DFT results

r²SCAN gives cubic KCdF$_{3}$ (with the lattice vectors of RbCdF$_{3}$) (remark: doubtful) a directionally averaged hole effective mass (harmonic mean) of 1.041 m0. mBJ predicts that 15R-SiC (uniaxial strain ε = +1.6% along [1$\bar{1}$00]) has a directionally averaged hole effective mass (harmonic mean) of 0.697 m0. When unstrained SiC (4H, P63mc) is measured, the hole mass is 1 m_e (300 K). HSEsol predicts that rock salt ZnO (Fm$\bar{3}$m, cubic) (under uniaxial strain of -1.5% in the [111] direction, other dimensions fixed) (remark: doubtful) has a directionally averaged hole effective mass (harmonic mean) of 0.726 m0. Experimentally, unstrained ZnO (wurtzite, P63mc) has a hole mass of 0.59 m_e. r2SCAN+D3(BJ) predicts that C18H15NO2 (P21) (remark: doubtful: the cell isn't fully relaxed) has a directionally averaged hole effective mass (harmonic mean) of 4.685 m0. rev-vdW-DF2 gives PbBi2Te2Se2 (P2/m) (-1.5% uniaxial strain along [100]) (remark: doubtful: the gap is so narrow that the bands may be inverted) a directionally averaged hole effective mass (harmonic mean) of 0.131 m0. BLYP gives NaBiPb$_{2}$O$_{6}$ (P4mm, tetragonal) (remark: doubtful) a directionally averaged hole effective mass (harmonic mean) of 1.615 m0. r2SCAN+D3(BJ) predicts that CdI2-type SiS$_{2}$ (sheared by +6.75% between the [0001] and [11$\bar{2}$0] axes) (remark: doubtful) has a directionally averaged hole effective mass (harmonic mean) of 0.614 m0. GGA-PBEsol predicts that Pb$_{7}$S$_{5}$Se$_{2}$ (C2/m, monoclinic) (ε$_{biax}$ = +3% in the (001) plane, all other strains zero) (remark: doubtful: the gap is so narrow that the bands may be inverted) has a directionally averaged hole effective mass (harmonic mean) of 0.135 m0. GGA-PBEsol gives CsSrBi (P4/nmm, tetragonal) (external pressure of 1 GPa) (remark: doubtful) a directionally averaged hole effective mass (harmonic mean) of 0.774 m0. r2SCAN+D3(BJ) predicts that LiAuCl$_{2}$ (R$\bar{3}$m, rhombohedral) (remark: doubtful) has a directionally averaged hole effective mass (harmonic mean) of 2.409 m0. r²SCAN predicts that InAl6Sb7 (R3) has a directionally averaged hole effective mass (harmonic mean) of 0.186 m0. r2SCAN+D3(BJ)-ATM gives C$_{6}$H$_{2}$B$_{2}$Br$_{2}$Se$_{4}$ (P$\bar{1}$, triclinic) (with the lattice vectors of C$_{6}$H$_{2}$B$_{2}$Cl$_{2}$Se$_{4}$) (remark: doubtful) a directionally averaged hole effective mass (harmonic mean) of 3.494 m0. r2SCAN+D3(BJ) predicts that C$_{7}$H$_{3}$F$_{2}$N (P2$_{1}$/m, monoclinic) (external pressure of 1.5 GPa) (remark: doubtful) has a directionally averaged hole effective mass (harmonic mean) of 2.576 m0. optB86b-vdW predicts that C22H14N2 (P21/c) (at 1 GPa) (remark: doubtful) has a directionally averaged hole effective mass (harmonic mean) of 2.299 m0. HLE17 gives Cd$_{3}$BeSSe$_{3}$ (P3m1, trigonal) a directionally averaged hole effective mass (harmonic mean) of 0.464 m0. GGA-PBEsol gives NaSrSbCl$_{6}$ (P312, trigonal) (with the lattice vectors of NaCaSbCl$_{6}$) a directionally averaged hole effective mass (harmonic mean) of 1.192 m0, a Voigt–Reuss–Hill shear modulus of 7.28 GPa, a Young's modulus E in the Hill approximation of 19.84 GPa, an elastic tensor component C$_{11}$ of 38.41 GPa and an elastic tensor component C$_{12}$ of 26.00 GPa. r²SCAN gives Ca$_{4}$AsS$_{2}$Cl (I4/mmm, tetragonal) a directionally averaged hole effective mass (harmonic mean) of 0.563 m0, a Voigt–Reuss–Hill shear modulus of 35.83 GPa, a Young's modulus E in the Hill approximation of 87.12 GPa, an elastic tensor component C$_{11}$ of 123.0 GPa and an elastic tensor component C$_{12}$ of 20.50 GPa. r2SCAN+rVV10 predicts that Bi2Sb2Te3S3 (Pm) (remark: doubtful: the gap is so narrow that the bands may be inverted) has a directionally averaged hole effective mass (harmonic mean) of 0.161 m0. HSE gives Sr$_{2}$Bi$_{2}$O$_{7}$ (C2/m, monoclinic) (remark: doubtful) a directionally averaged hole effective mass (harmonic mean) of 2.913 m0. r²SCAN gives Au2MgGeS4 (Pmn21) (remark: doubtful) a directionally averaged hole effective mass (harmonic mean) of 0.763 m0. r²SCAN predicts that Ag$_{4}$Cd$_{2}$SiGeSe$_{4}$Te$_{4}$ (C2, monoclinic) has a directionally averaged hole effective mass (harmonic mean) of 0.277 m0. r²SCAN gives AuRhO2 (R-3m) (+5.4% shear strain between [1-100] and [0001]) (remark: doubtful: two programs disagree under PBEsol) a directionally averaged hole effective mass (harmonic mean) of 2.190 m0 and a median optical excitation energy of 3.485 eV. GGA-PBEsol predicts that LaAgF$_{4}$ (P4/mmm, tetragonal) (remark: doubtful) has a directionally averaged hole effective mass (harmonic mean) of 6.448 m0. r²SCAN gives NiAg$_{2}$Mn$_{2}$O$_{6}$ (R3, rhombohedral) (external pressure of 6 GPa) (remark: doubtful) a directionally averaged hole effective mass (harmonic mean) of 4.605 m0.